DFT results

compound; symmetry; method; remark; result
hexagonal MoS2 (0001)/tetragonal SnO2 (100) junction, fit 2; -; r2SCAN+rVV10 with HSE06 band edges; -; "valence band step from the substrate to the film 2.98 eV; conduction band step from the substrate to the film 1.57 eV"
cubic BaNbO3 (100) contact on hexagonal CdS (10-10); -; r2SCAN+rVV10 with HSE06 band edges; this method failed a lab check: a barrier's change between two metals on one substrate; "Schottky barrier Φn 0.184 eV; Schottky barrier Φp 2.01 eV"
Zr2Zn2Al; I4/mmm, #139; DFT (r2SCAN); -; total magnetic moment per atom 0.00 μB/atom
I4/mmm TiGa3(112) on P63/mcm Ti5Si3(10-10); -; r2SCAN+rVV10; -; "interface separation energy 3.64 J/m2; d_min (film–substrate) 2.40 Å; contact potential difference Φ(film) − Φ(substrate) 0.626 eV"
bilayer TaNiTe5; -; r2SCAN+rVV10; this method failed a lab check: work of separation; separation work 0.350 J/m2
Pm-3m BaZrO3(100) on I-42d CdSnAs2(100), fit 2; -; r2SCAN+rVV10 with HSE06 band edges; -; "valence band step from the substrate to the film -2.47 eV; conduction band step from the substrate to the film 2.02 eV"
film of fcc Rh (110) on hexagonal YCu5 (10-10); -; r2SCAN+rVV10; -; "interface separation energy 4.22 J/m2; d_min (film–substrate) 2.39 Å; contact potential difference Φ(film) − Φ(substrate) 1.15 eV"
Fm-3m Ag(100) on Immm Rb2PtS2(011); -; r2SCAN+rVV10; this method failed a lab check: work of separation; interface separation energy 0.541 J/m2
film of orthorhombic Ca2Sn (001) on orthorhombic Sr2Si (001), fit 2; -; r2SCAN+rVV10; -; "interface separation energy 1.44 J/m2; d_min (film–substrate) 3.03 Å; interface dipole 0.605 eV"
film of NiAs-type RhTe (10-10) on trigonal CaI2 (0001); -; r2SCAN+rVV10; -; "d_min (film–substrate) 3.92 Å; interface dipole 0.187 eV"
Ag host with H solute at T = 900 K; -; DFT (r2SCAN); -; "free energy change per solute atom on segregation from the bulk to grain boundaries 0.158 eV; most negative segregation energy -0.237 eV; volume increase per atom of solute in solid solution 3.13 Å³"
1L-arsenene/V (110) interface; -; r2SCAN+rVV10 with HSE06 band edges; "the sheet didn't stay whole; this method failed a lab check: a barrier's change between two contacts, against spectra"; "Schottky barrier Φn 0.829 eV; Schottky barrier Φp 1.28 eV"